Within PBEsol ΔSCF on r²SCAN+rVV10 geometries, a C atom (in CO; bonded to O, and to O of the surface) of reacted Cr(CO)6 (split into C4CrO4 (on Ir), CO2 (with O from the slab, with no bond to the surface) and CO (on Ir)) on Ir(111), with a quarter layer of O in fcc hollows (2×2) (coverage 0.98 per nm²) (remark: its lab check passed, but had no case like this; other products may be lower) is found to have a core-level C 1s binding energy (from the Fermi level, calibrated to one measured line) of 288.80 eV.
An O atom (of a hydroxyl; neighbours Ga at 1.86 Å (which has 4 O), Zn at 1.92 Å (4 O); H at 0.982 Å; 0.98 Å from the defect) at interstitial H (charge +1; as a hydroxyl; nearest metals Ga at 2.4 Å, Zn at 2.4 Å, In at 3.1 Å, Ga at 3.3 Å and Ga at 3.3 Å) in amorphous InGaZnO$_4$ with a low mass density of 5.24 g cm⁻³ was studied in LAK with a full core hole on r²SCAN geometries (remark: such values missed their lab check; a learned potential made the glass), where its shift of the onset of the O K-edge absorption (relative to the same atom without the defect) equals 1.87 eV and its shift of the centroid of the O K-edge absorption (relative to the same atom without the defect) equals 1.07 eV.
Within rev-vdW-DF2, Ru(tmm)(CO)$_3$* -> Ru(CO)$_3$* + tmm* on Ru(10-15) with 8.9 O/nm² precoverage (1.69 nm² cell, tmm: trimethylenemethane) (remark: this method missed its lab check on clean surfaces' barriers; the layer has a lower arrangement that the search missed; the layer rearranges into a higher form than its reference, and a lower one may exist; the search may have missed a lower arrangement of the layer) is found to have an energy of the transition state relative to the gas-phase reactant of -1.77 eV.
Within DFT (r2SCAN), a Zn atom (bonded to 4 O; 3.84 Å from the defect) at an O vacancy holding one H (charge +1; as H on metal; the missing O was bonded to 1 In and 2 Zn; nearest metals Zn at 1.7 Å, Zn at 1.9 Å, In at 2.2 Å, Zn at 3.3 Å and Zn at 3.5 Å) in amorphous In-Zn mixed oxide with a molar In-to-Zn ratio of 1:1 (remark: such values missed their lab check; a learned potential made the glass) is found to have a quadrupole coupling C_Q of ⁶⁷Zn of 23.9 MHz and a field-gradient asymmetry η of 0.31.
Within binary-encounter-Bethe (BEB) theory on G0W0 levels//ωB97X-D3(BJ), gaseous Mo(iPr)F5 (name: pentafluoro(isopropyl)molybdenum) (remark: not checked against measurements) is found to have a peak total electron-impact ionization cross section of 18.3 Å² and an electron energy at the peak of the ionization cross section of 98 eV.
An ordered monolayer of the aminosilane C14H16F17NSi (O-H* + R-SiMe2(NMe2) → O-SiMe2R* + HNMe2, R = 1H,1H,2H,2H-perfluorodecyl) on Si(111), with one OH on each top Si atom (Γ = 2.61 molecules nm⁻², 1/cell) was studied in r²SCAN+rVV10 on rev-vdW-DF2 geometries (remark: this kind of calculation missed its lab check; such changes were mostly too negative), where its change in work function on coating (the step in the vacuum level, with no band bending) equals 0.89 eV.
Within r²SCAN+rVV10, a surface Y atom (bonded to 5 O, and to O of the adsorbate; 1.5 Å below the adsorbate-free surface's top heavy atom; one of 2 alike) beside reacted hexafluoroacetylacetone (enol) (split into C5HF6O2 (on Y) and H (on O)) on (111) facet of Y$_2$O$_3$ in the bixbyite structure, hydroxylated to 3.1 bridging OH per nm² (at a coverage of 0.52/nm²) (remark: other products may be lower) is found to have a shortest bond length Y-O of 2.24 Å, a longest bond length Y-O of 2.31 Å and a bond length Y-O (to the adsorbate) of 2.39 Å.
Within harmonic transition-state theory on RPBE//rev-vdW-DF2, the surface reaction MoO$_2$Br$_2$_ads → MoO$_2$Br_ads + Br_ads on Mo(321) with 16.2 × 10¹⁴ cm⁻² of preadsorbed B (simulation cell of 1.11 nm² in the surface plane) (remark: it may split as it lands; the search may have missed a lower arrangement of the layer; may be too fast, as any rise to the separated fragments isn't counted) is found to have a log10 of the forward rate constant in s⁻¹ (200 °C) of 4.8, a log10 of the forward rate constant in s⁻¹ (300 °C) of 6.2 and a log10 of the forward rate constant in s⁻¹ (400 °C) of 7.1.
Within binary-encounter-Bethe (BEB) theory on G0W0 levels//ωB97X-D3(BJ), gaseous RuF(CO)4 (name: tetracarbonylfluororuthenium) (remark: not checked against measurements) is found to have a peak total electron-impact ionization cross section of 18.4 Å² and an electron energy at the peak of the ionization cross section of 94 eV.
Within r²SCAN on r²SCAN+rVV10 geometries, the reaction Si-O + H2 → Si-H + H-O of one molecule with one Si-O bond in glassy Al$_2$SiO$_5$ (attack at Si with 5 O nearest neighbors, breaking a typical 1.62 Å bond to O, which has 1 Si and 2 Al neighbors and bond angles of 93° and 132° with that bond) (remark: not checked against measurements; a learned potential made the glass; the search is unsure in glasses with a metal) is found to have an energy of the molecule beside the bond before it reacts (relative to the free gas and the empty glass) of 0.31 eV.
Within ωB97X-D3(BJ), the reactant complex of the gas-phase protolysis Ti(N(CH3)2)2Cl2 + HCOOH → Ti(N(CH3)2)(HCOO)Cl2 + HN(CH3)2 (singlet state) is found to have an entropy at 298 K and 1 bar relative to the separated reactants of -171.3 J/(mol K), a Cl-H distance (additional bond between the two reactants) of 2.10 Å, a Cl-H Mayer bond order (additional bond between the two reactants) of 0.15 and a total Hirshfeld charge on the first reactant's atoms of -0.09 e.
the reaction of Al(CH$_3$)$_2$Cl with CH$_3$SH to form Al(CH$_3$S)(CH$_3$)$_2$ and HCl in the gas phase was studied in collision-limit rate theory on ωB97M-V//ωB97X-D3(BJ) (remark: this method missed its lab check on rates; no saddle was found, and the real rate may be far lower), where its log10 of an upper bound on the rate constant in cm³ molecule⁻¹ s⁻¹ (100 °C, high-pressure limit) equals -19.1, its log10 of an upper bound on the rate constant in cm³ molecule⁻¹ s⁻¹ (200 °C, high-pressure limit) equals -17.2, its log10 of an upper bound on the rate constant in cm³ molecule⁻¹ s⁻¹ (300 °C, high-pressure limit) equals -16.0 and its log10 of an upper bound on the rate constant in cm³ molecule⁻¹ s⁻¹ (400 °C, high-pressure limit) equals -15.2.
gaseous NiCl2(NCMe) (name: (acetonitrile)dichloronickel) was studied in binary-encounter-Bethe (BEB) theory on G0W0 levels//ωB97X-D3(BJ) (remark: not checked against measurements), where its peak total electron-impact ionization cross section equals 16.1 Å² and its electron energy at the peak of the ionization cross section equals 82 eV.
Within DFT (r2SCAN), In incorporated on the Ga sublattice next to the Ga self-interstitial in GaN (lowest-energy configuration for each charge state) (remark: not checked against measurements) is found to have a lowest principal value of the elastic dipole (positive if it expands the crystal) (charge +1, Fermi level at the valence band top) of 23.2 eV, a middle principal value of the elastic dipole (positive if it expands the crystal) (charge +1, Fermi level at the valence band top) of 30.8 eV and a highest principal value of the elastic dipole (positive if it expands the crystal) (charge +1, Fermi level at the valence band top) of 45.9 eV.
Within HSE06 ΔSCF on r²SCAN+rVV10 geometries, an O atom (in CH5OSi; bonded to H and Si; accepting an H bond from O) of the adsorbed product of the step O-SiHMe(OEt)* + H2O → O-SiHMe(OH)* + EtOH (earlier: SiHMe(OEt)2 binds at O-H and loses OEt as EtOH) on amorphous SiO$_2$ bearing 4.1 OH groups per square nanometer (at a coverage of 0.69/nm²) (remark: its lab check passed, but had no case like this; one small patch, and a learned potential made the glass; the surface is metastable, as it has a lower form; the product may have lower forms) is found to have a core-level O 1s binding energy (from the vacuum level of the adsorbate-free surface, calibrated to one measured line) of 538.70 eV and a core-level O 1s binding-energy shift (relative to the substrate's own line) of 0.53 eV.
Within B3LYP-D4/C-PCM, the first transition state in the aqueous cleavage of the Si-O bond of SiF2-O in the ring SiF2O(SiH2O) (a cluster model of strained SiO2) by HF with H3O⁺ (3 further explicit waters, etchant at 1 mol/L, its parts already together, associative path; at this point: Si-F forms and H transfer) is found to have a Si-O distance (bond to the leaving group) of 1.654 Å, a magnitude of the imaginary frequency of 113 cm-1, a Si-F distance (forming bond) of 2.425 Å and an angle between the forming bond and the bond to the leaving group of 79 degrees.
Within r²SCAN-D4//ωB97X-D3(BJ), the gas-phase ion-pair formation e⁻ + S(OEt)2 → S(OEt)⁻ + OEt⁺ (rearranged) + e⁻ (remark: not checked against measurements) is found to have a thermochemical threshold energy at 0 K of 7.36 eV.
An O atom (bonded to 2 In and 1 Ga; 3.32 Å from the defect) at an O vacancy holding one H (charge +1; as H on metal; the missing O was bonded to 2 Ga and 1 Zn; nearest metals Ga at 1.7 Å, Zn at 2.1 Å, Ga at 2.8 Å, Zn at 2.9 Å and In at 3.4 Å) in In-Ga-Zn oxide (amorphous, 2:1:2 metal atomic ratio) was studied in LAK on r²SCAN geometries (remark: such values missed their lab check; a learned potential made the glass; includes a lasting rearrangement of the glass), where its quadrupole coupling C_Q of ¹⁷O equals 6.15 MHz.
a free-standing (110) film of 6 cation layers cut from rutile (P42/mnm) TiO2 (2×1 cell, bare, doped with 2 Dy for Ti and 1 O vacancy per 38 Å² cell, dopants in the middle layers) was studied in r²SCAN+rVV10 (remark: not checked against measurements), where its mean effective coordination number of Dy equals 6.7, its mean bond length of Dy equals 2.301 Å, its mean Bader charge of Dy equals 2.12 e, its shortest distance from Dy to Dy equals 4.04 Å, its shortest distance from Dy to O vacancy equals 1.39 Å and its mean change in the bond vectors far from the dopants equals 0.02 Å.
Y diffusion in bulk Rh was studied in RPBE (remark: the same calculation in r2SCAN missed its lab check), where its activation energy including any defect formation equals 2.90 eV.
Within DD-RSH-CAM, Re incorporated on the Cd sublattice in wurtzite CdS is found to have a zero phonon line (electron capture at charge +2) of 1.56 eV, a relaxation energy (electron capture at charge +2) of 0.32 eV, a mean phonon energy (electron capture at charge +2) of 36 meV, a lower bound on the Huang Rhys factor (electron capture at charge +2) of 9.0, a classical barrier to nonradiative capture (electron capture at charge +2) of 1.21 eV and an emission peak if radiative (electron capture at charge +2) of 1.24 eV.
Within harmonic transition-state theory on RPBE//rev-vdW-DF2, the reaction I2* → 2 I* on Si/Ti-terminated Ti5Si3(0001) (remark: the program warned about an electronic state; no saddle was found on the path; a reactant or product has no intact minimum) is found to have a log10 of the backward rate constant in s⁻¹ (300 °C, per site at unit coverages) of -11.5.
Within rev-vdW-DF2, Rh substituted for one Si atom in the top plane of the Si-terminated MnP-type RhSi(011) surface (lattice parameters b < a < c) is found to have a height of Rh above the clean surface's top atoms of 0.42 Å, a displacement of Rh from the lattice site of 0.53 Å, a distance from Rh to the nearest Si of 2.39 Å, a distance from Rh to the nearest Rh of 2.56 Å, a Bader charge of Rh of -0.22 e and a largest displacement of a host atom of 0.21 Å.
(001)-oriented tetragonal P4mm BaTiO$_3$ sandwiched between SrO-terminated SrRuO$_3$(001) (bottom) and Ag(001) (top), with the electrodes shorted (film of 17 cation planes, TiO$_2$-terminated on both sides, cubic SrRuO$_3$ perovskite and fcc silver adopting the film's in-plane lattice, abrupt single-domain model, polarized away from the top interface by spontaneous reversal from the opposite polarity) was studied in TASK on r²SCAN+rVV10 geometries (remark: not checked against measurements; sensitive to spin; carriers spilled into the film in r2SCAN+rVV10, so barriers and fields reflect a pinned band edge, not the interface), where its out-of-plane electric field in the film (negative if it opposes the polarization) equals 0.7 MV/cm.